r²SCAN gives Ag segregant at the N-terminated Mo(110)/WC-type TaN(0001) coincidence interface (one solute atom per 1.05 nm², matched at 15:14 surface cells, rotated by 0.4°, TaN strained by 1.4% and -0.7%) (remark: this method missed its lab check; an idealized interface, with no sites tried inside the TaN; the fracture surfaces are metastable) a Δ(2γ_int) per solute atom in the Rice-Wang model, solute on the TaN fracture surface (negative = embrittling) of -0.68 eV and a W_sep(segregated) − W_sep(clean) per unit area, solute on the TaN fracture surface of -0.10 J m-2.
LAK on r²SCAN geometries gives an In atom (bonded to 5 O; 3.44 Å from the defect) at an O vacancy with one H 2.1 Å away (charge -1; as H on metal; the missing O was bonded to 2 In and 2 Zn; the metals nearest to the vacant site are In at 1.4 Å, Zn at 2.2 Å, Zn at 2.6 Å, Zn at 2.7 Å and In at 2.7 Å) in In-Ga-Zn oxide (amorphous, 5:1:6 metal atomic ratio) (remark: such values missed their lab check, which had only other elements; a learned potential made the glass; the structure isn't a minimum in HSE06; it may ionize in a larger cell; metals trap two of the electrons, and in HSE06 such forms are almost never as stable as charge +1) a ¹¹⁵In NQCC (C_Q) of 125 MHz.
r²SCAN ΔSCF gives a Zn atom (neighbours O at 1.99, 2.00 and 2.00 Å; H at 1.74 Å; nearest metal Zn at 2.91 Å; 1.74 Å from the defect) at an O vacancy holding one H (charge +1; as H on metal; the missing O was bonded to 2 In and 2 Zn; nearest metals Zn at 1.9 Å, In at 2.1 Å, In at 2.2 Å, Zn at 2.7 Å and Zn at 3.4 Å) in a-In-Zn-O (cation ratio In:Zn = 1:2) (remark: not checked against measurements; a learned potential made the glass; includes a lasting rearrangement of the glass; without the cell's charged background, about 0.2 eV higher per unit of positive charge) a Zn 2p core-level shift (CLS) from the mean Zn binding energy in the pristine film of 0.21 eV.
RPBE//r²SCAN+rVV10 gives the reaction Sc* + 3 F* + 2 CH3CN(g) → Sc vacancy + ScF3(CH3CN)2(g) at a top Sc atom (originally bonded to 5 F) on ScF3(100) at its fivefold site (1.62 nm² cell) (remark: not checked against measurements; includes a rearrangement of the surface; the vacancy's form may be peculiar to r2SCAN+rVV10) an overall energy of reaction per atom etched of 3.22 eV.
HSE06 gives the Al-H pair (Al_Zr–H_i) in HfZrO4 (Pc) (polar orthorhombic phase, Hf and Zr in alternate (001) planes, charge -1, spin 1/2, about C1 symmetry, nucleus: Zr with 7 O at 2.06 to 2.28 Å, 3.47 Å from the atom with the most spin) (remark: this charge is never the stable one) a local spin population from Voronoi analysis of 0.053 electrons, a s-projected spin magnetization within the atom's PAW sphere of 0.003 electrons and a N_d↑ − N_d↓ in the atom's PAW sphere of 0.036 electrons.
vdW-DF2 predicts that SiH3N(CH3)2/Cu(110) (clean surface) (coverage 0.93 per nm², intact) (remark: at best metastable, as a reacted form is lower in r2SCAN+rVV10) has a min. d(N–Cu), adsorbate N to surface Cu of 2.29 Å.
harmonic transition-state theory on rev-vdW-DF2 predicts that the dissociation SiH2Cl2* → SiHCl2* + H* on the mixed Ru/Si-terminated RuSi(110) surface (CsCl structure) precovered with 16.5 Ru atoms per nm² (0.97 nm² cell) (remark: this method missed its lab check on clean surfaces' barriers; the program warned about an electronic state; an adsorbed state may be short-lived; it may split as it lands; the surface itself rearranges; no saddle was found on the path; further bonds break past the saddle) has a log10(k_f/s⁻¹) at 200 °C of 12.3, a log10(k_f/s⁻¹) at 300 °C of 12.6 and a log10(k_f/s⁻¹) at 400 °C of 12.8.
r²SCAN+rVV10 predicts that anatase TiO2 with 1 Zn for Ti and 1 interstitial Zn in 16 formula units (lowest arrangement found, stress-free) (remark: this method missed its lab check; the rutile cell can't hold a distortion that may lower it; these methods wrongly put other TiO2 phases below rutile) has a total energy with respect to the rutile phase of 12.2 meV per formula unit.
r²SCAN+rVV10 predicts that Sr-W co-doped m-Hf0.5Zr0.5O2 (P21/c), 6.25 cat% Sr and 6.25 cat% W (stress-free, one quasi-random Hf14Zr14Sr2W2O64 cell) (remark: not checked against measurements) has an energy relative to the polar orthorhombic Pca2_1 phase of -19.3 meV per formula unit.
r²SCAN gives As substituting for Si at the Σ9 (221)[1-10] symmetric tilt grain boundary in diamond-cubic Si (substituting for Si 1.2 Å from the boundary plane, charge 0, one solute atom per 1.33 nm²) (remark: not checked against measurements; a carrier is delocalized, so it depends on the cell's size) a ΔE_seg (bulk Si substitutional reference, negative = exothermic segregation) of -0.09 eV.
r²SCAN predicts that the Cl-S complex formed by replacing two Mo atoms with one Cl and one S in Mo (Im-3m) (108-site supercell, 2.84 Å apart, on lattice sites 2.73 Å apart, sharing no host neighbours) has a d_min(S-Mo) of 2.37 Å and an offset Δr(S) from the lattice site of 0.47 Å.
r²SCAN+rVV10//rev-vdW-DF2 predicts that AlCl2F on the Al-terminated (110) surface of D0₂₃ ZrAl3 (remark: the same calculation in rev-vdW-DF2 missed its lab check on binding energies) has a harmonic-oscillator adsorption free energy at 10 Pa, 200 °C of -1.16 eV, a harmonic-oscillator adsorption free energy at 10 Pa, 300 °C of -0.90 eV and a harmonic-oscillator adsorption free energy at 10 Pa, 400 °C of -0.64 eV.